Computed values

At the r²SCAN level, an N-vacancy–2H complex near the interface of a Si₃N₄ overlayer on Si(001) (0.3 Å into the a-Si₃N₄ from interface 1) (remark: one site in one model; this method missed its lab check) shows a Si-H bond length, charge state +1 of 1.463 Å, a silicon–hydrogen harmonic stretching wavenumber, charge state +1 of 2272 1/cm, an anharmonic Si-H stretch LVM frequency, charge state +1 of 2191 1/cm, a harmonic Si-D stretching-mode wavenumber in the +1 charge state of 1635 1/cm and an anharmonic Si-D stretch wavenumber at charge state +1 of 1593 1/cm.
According to r2SCAN+rVV10, an O vacancy with added H near the interface of amorphous SiO2 on monolayer MoS2 (1.8 Å into the amorphous SiO2 from interface 1) (remark: one site in one model; this method missed its lab check) has a Si-H bond length, charge state +1 of 1.471 Å, a silicon–hydrogen harmonic stretching wavenumber, charge state +1 of 2282 1/cm, an anharmonic Si-H stretch LVM frequency, charge state +1 of 2216 1/cm, a harmonic Si-D stretching-mode wavenumber in the +1 charge state of 1642 1/cm and an anharmonic Si-D stretch wavenumber at charge state +1 of 1608 1/cm.
At the r²SCAN level, an O vacancy with added H and Cl near the interface of nitrided SiO2 on the polar faces of 4H-SiC (0.9 Å from interface 1 on the nitrided amorphous SiO₂ side, Si face (0001) of 4H-SiC) (remark: one site in one model; this method missed its lab check) shows a Si-H bond length, charge state 0 of 1.461 Å, a silicon–hydrogen harmonic stretching wavenumber, charge state 0 of 2342 1/cm, an anharmonic Si-H stretch LVM frequency, charge state 0 of 2282 1/cm, a harmonic Si-D stretching-mode wavenumber in the 0 charge state of 1685 1/cm and an anharmonic Si-D stretch wavenumber at charge state 0 of 1654 1/cm.
According to r²SCAN, a Si vacancy with added 3 H near the interface of SiO2 on Si(001) (model 2) (2.7 Å into the Si from interface 1) (remark: one site in one model; this method missed its lab check) has a Si-H bond length, charge state 0 of 1.500 Å, a silicon–hydrogen harmonic stretching wavenumber, charge state 0 of 2111 1/cm, an anharmonic Si-H stretch LVM frequency, charge state 0 of 2032 1/cm, a harmonic Si-D stretching-mode wavenumber in the 0 charge state of 1519 1/cm and an anharmonic Si-D stretch wavenumber at charge state 0 of 1478 1/cm.